Calculations on gaseous AlCl(NH3)⁻ (doublet, in loosely held pieces, anion of: amminechloroaluminium) with ωB97X-D3(BJ) (remark: the ion is at best metastable) yield a zero-point energy of 1.009 eV, a lowest harmonic wavenumber of 80 cm-1 and a highest harmonic wavenumber of 3589 cm-1.
Calculations on the reaction H2O(g) → O(surface) + H2(g) on Al(100) slab, initially bare, with O surface coverage of 6.3 atoms per square nanometre (periodic surface cell, 1.27 nm² in area) with r²SCAN+rVV10 (remark: this method missed its lab check; a rebuilt layer, which a real surface needn't reach) yield a mean reaction energy (from zero up to this coverage) of -2.33 eV.
Calculations on RhBe (space group Pm-3m) ((001) top surface, current along [100], single crystal with fully diffuse surfaces) with r²SCAN + a Boltzmann size-effect model (remark: not checked against measurements; its bulk resistivity comes from a calculation that missed its lab check) yield a square-wire resistivity at 295 K (5 nm wide) of 15.8 μΩ cm, a square-wire resistivity at 295 K (10 nm wide) of 10.9 μΩ cm and a square-wire resistivity at 295 K (20 nm wide) of 8.36 μΩ cm.
With ωB97M-V//ωB97X-D3(BJ), we obtain for the gas-phase dissociative electron attachment e⁻ + InMe(OSiMe3) → InMe⁻ + OSiMe3 (remark: not checked against measurements) a thermochemical threshold energy at 0 K of 2.54 eV.
Calculations on the gas-phase reaction PMe2(CF3) → PMe2 + CF3 with PBE0-D3(BJ) yield a bond dissociation enthalpy at 298 K of 300.0 kJ/mol and a reaction entropy at 298 K and 1 bar of 184 J/(mol K).
Calculations on Zn at the Ru(0001)/TiN(111) coincidence interface with N-terminated TiN (1.01 nm² of interface per solute atom, surface cell ratio 16:13, relative rotation 13.9°, residual TiN strain 0.3% / 0.3%) with PBEsol (remark: the same calculation in r2SCAN missed its lab check; an idealized interface, with no sites tried inside the TiN) yield a Rice-Wang change in the work of separation per solute atom (negative if embrittling) (solute on the TiN fracture surface) of -0.61 eV.
With RPBE on r²SCAN+rVV10 geometries, we obtain for a w-Al0.67Sc0.33N(0001) capacitor (Al(111) electrodes, shorted, V = 0) (8 cation planes thick, ordered alloy with zigzag chains of the rarer cation, fcc Al strained to fit the film, abrupt single-domain model, with 1 N removed and 1 O added for each outermost cation at its top interface, at the bottom electrode) (remark: the same calculation in r2SCAN+rVV10 missed its lab check; an electrode reconstructed; carriers spilled into the film in r2SCAN+rVV10, so barriers and fields reflect a pinned band edge, not the interface; includes any change in the interface's bonding) a change in the electron barrier on polarization switching (pointing away from the electrode minus toward it) of -0.39 eV.
Calculations on the reaction AcOH → OAc* + H* (by O-H scission; AcOH = acetic acid) on amorphous Al2O3 with 7.2 OH/nm² (1.11 nm² periodic slab, gas held at 10 Pa) with transition-state theory on r²SCAN+rVV10 (remark: this method missed its lab check on sticking probabilities; includes a surface proton's move; one patch of a glass that a learned potential made; the product can fall back, so it assumes a further step that takes 1 s; the slab has a lower form) yield a log10 of the net rate per site in s⁻¹, ignoring competing reactions (150 °C) of -0.1, a log10 of the net rate per site in s⁻¹, ignoring competing reactions (250 °C) of -0.2, a log10 of the net rate per site in s⁻¹, ignoring competing reactions (350 °C) of -2.1 and a log10 of the net rate per site in s⁻¹, ignoring competing reactions (450 °C) of -3.6.
Calculations on molybdenum interstitial in hydrogenated SiCN glass, 39 at.% hydrogen (defect charge +1, ensemble average over cells) with PBEsol on r²SCAN geometries (remark: not checked against measurements; the glass is a bond-switching model; an electronic state is unsure; a saddle is unconfirmed; a lower path may be missing) yield a barrier to migrate 10 Å from its lowest site of 2.80 eV.
With r²SCAN+rVV10+SOC, we obtain for a vacancy on an inner site of N in free-standing monolayer MoSi2N4 (remark: such values missed their lab check) a transition level above valence band (+1/0) of 0.61 eV, a transition level below conduction band (+1/0) of 1.29 eV, a transition level relative to the vacuum level (+1/0) of -4.87 eV, a transition level above valence band (0/-1) of 1.42 eV, a transition level below conduction band (0/-1) of 0.48 eV and a transition level relative to the vacuum level (0/-1) of -4.05 eV.
With rev-vdW-DF2//r²SCAN+rVV10, we obtain for the reaction As (adatom) + Si (top layer) → As (top layer) + Si (adatom) (incorporation of an adatom) on clean Si(001)-(2×1) surface, εxx = εyy = +3.0% (slab model with a 2.51 nm² lateral cell) (remark: not checked against measurements; a bare dimer is flat rather than buckled in some state; on this stretched face a flat dimer may be lower) an incorporation energy (negative if favourable) of -0.26 eV.
With r²SCAN+rVV10, we obtain for a 2-atom Ru cluster on bare monoclinic HfO2(-111) (lowest form found, unreacted with the surface) (remark: this method missed its lab check; rests on an intact structure that is metastable against reacting with the surface) a binding energy per atom against isolated adatoms (positive if bound) of 0.90 eV and an energy to detach one atom as an isolated adatom of 1.81 eV.
Calculations on Ta(NMe2)5 adsorbed on amorphous InGaZnO4 with 6.9 OH per nm² (coverage 0.86 per nm², reacted: TaC10H31N5 (with H from the surface, on Ga and O)) with RPBE-D3//r²SCAN+rVV10 (remark: not checked against measurements; one small patch, and a learned potential made the glass; the surface is metastable, as it has a lower form; other products may be lower) yield a reactive adsorption energy from the gas (negative if exothermic) of -1.92 eV.
With ωB97M-V/SMD//B3LYP-D4, we obtain for TS2 for Si–O bond cleavage in Si(OH)F2-OSiH3 (SiO2 cluster model) by aqueous H2PO4⁻ (3 further explicit waters, etchant at 1 mol/L, associative path; at this point: Si-O breaks and H transfer) a Si-O Wiberg bond order (bond to the leaving group) of 0.41, an intrinsic atomic orbital charge on the central Si of 1.98 e and an intrinsic atomic orbital charge on the leaving O of -0.91 e.
Calculations on polar orthorhombic ZrO2 (space group 29) with cation-site Mg at 3.12% and compensating O vacancies on 1.56% of the O sublattice (film orientation (001), -3% biaxial strain, single quasi-random Zr31MgO63 supercell, lowest unconstrained path located for switching 32 formula units) with r²SCAN (remark: not checked against measurements; the path passes a structure below both polar states) yield a switching barrier of 23.4 meV per formula unit.
Calculations on non-polar orthorhombic (Pbcn) HfO2 where Ta fills 12.5% and charge-compensating vacancies fill 3.12% of the cation sites (fully relaxed, single Hf27Ta4O64 SQS) with r²SCAN+rVV10 yield an effective coordination number of Ta of 5.5, a mean bond length of Ta of 1.973 Å, an effective coordination number of Hf of 5.8, a mean bond length of Hf of 2.077 Å, an effective coordination number of O of 2.8 and a mean bond length of O of 2.061 Å.